Calculated properties

We ran vdW-DF3-opt1 on Pb2SbAsO4I2 in Amm2 (remark: doubtful: the cell and its end members may not have kept one structure) and found that its energy relative to the composition-weighted average of PbSbO2I and PbAsO2I in their Cmcm forms is 4.625 meV atom⁻¹.